DFT results

TiIr₂Au intermetallic (P4/mmm) was studied in WC, where its calculated electronic band gap equals 0.0 eV.
Ta₂BeNb₃ intermetallic (R3̄m) was studied in PBEsol, where its cell volume per atom equals 17 Å³ per atom.
lutetium scandium bismuth telluride (Lu₂Sc₄Bi₃Te₃) (C2/m) was studied in r²SCAN, where its calculated density equals 7.843 g cm⁻³, its avg. NN distance rNN equals 2.985 Å, its unit-cell parameter a equals 7.373 Å, its b-axis length equals 12.75 Å, its unit cell dimension c equals 7.359 Å and its lattice angle β of the conventional cell equals 109.6 °.
Within PET-OMat-S (machine-learned potential), Mg₂Zr₂Hg intermetallic (I4/mmm) is found to have a ΔHf of -0.1 eV per atom.
Cd3AsBr2Cl (Pm) was studied in sX-LDA, where its calculated smallest direct gap equals 1.254 eV.
Cu₃AsSe₄ (I4̄2m) (uniaxial [001] strain of -0.8%) was studied in PBEsol, where its average DOS within approximately ±0.2 eV of the Fermi level equals 0.331 states/eV per atom, its E(ε) − E(0) equals 0.184 meV/atom and its uniaxial stress (tension positive) equals -0.333 GPa.
strontium hafnium niobium oxide (SrHfNb₂O₈) (C2/m) was studied in HSE12s+SOC, where its effective mass of electrons equals 0.94 m0.
Ti₄AuAsN₂ (P6̄m2) was studied in MACE-MPA-0 (machine-learned potential), where its compression modulus equals 168 GPa.
RhPdZnAl intermetallic (P4mm) was studied in rVV10, where its average DOS within approximately ±0.2 eV of the Fermi level equals 0.352 states/eV per atom and its ⟨vF⟩ equals 5.453 10⁵ m/s.
AlB2-type ScB₂ (P6/mmm) was studied in HSE03, where its calculated electronic band gap equals 0.0 eV. Measurements on it find a band gap of 0 eV (a metal, no gap).
indium lead iodide (In₂PbI₆) (R3) was studied in TASK, where its calculated electronic band gap equals 1.6 eV.
Li₂SiSe₃ (Imm2) was studied in SevenNet-0 (machine-learned potential), where its Hill shear modulus equals 9.89 GPa, its VRH Young's modulus equals 26.45 GPa, its Poisson's ratio (Hill) equals 0.337, its polycrystalline P-wave velocity equals 3.499 km/s, its transverse sound velocity vt of the polycrystalline aggregate equals 1.735 km/s and its Debye temperature from elastic constants equals 202.4 K.
zinc mercury sulfide (ZnHg₃S₄) (R3m) was studied in B3LYP, where its calculated electronic band gap equals 1.1 eV.
RaPdBr6 (R-3m) was studied in HSE06, where its ΔHf equals -1.1 eV per atom.
Within PBEsol, sodium aluminum bismuth hydride (NaAlBiH) (P6₃mc) is found to have a compression modulus of 25 GPa.
hafnium mercury telluride (HfHgTe₂) (R3̄m) was studied in optB88-vdW, where its cell volume per atom equals 36 Å³ per atom.
Ag₄CaBi₂ intermetallic (R3̄m) was studied in TM, where its average DOS within approximately ±0.2 eV of the Fermi level equals 0.192 states/eV per atom.
Within AM05, SrClBr (R3̄m) (same cell size and shape as BaClBr) is found to have a calculated electronic band gap of 4.3 eV.
Sn3C (R-3m) was studied in r²SCAN, where its average DOS within approximately ±0.2 eV of the Fermi level equals 0.303 states/eV per atom.
In5Al3P8 (Cm) was studied in r²SCAN, where its directionally averaged hole effective mass (harmonic mean) equals 0.283 m0.
Within HISS, FeCo₂In₃Ga intermetallic (C2/m) is found to have an average DOS within approximately ±0.4 eV of the Fermi level of 0.259 states/eV per atom, a spin polarisation of the electronic states near the Fermi level of -1.81 % and a largest atomic spin magnetic moment of 2.974 Bohr magnetons.
silver aluminum selenide (AgAlSe₂) (P6₃/mmc) was studied in r²SCAN (remark: without LO-TO splitting), where its maximum zone-center phonon frequency (no LO-TO splitting) equals 392 cm^-1.
Within HSE06, W₃Ti intermetallic (P4/mmm) (remark: doubtful: it includes the strain energy of another functional's geometry) is found to have a ΔHf of 0.0 eV per atom.
Within r²SCAN, Na₂HgSiSSe₃ (Cm) (remark: without LO-TO splitting) is found to have a maximum zone-center phonon frequency (no LO-TO splitting) of 512 cm^-1.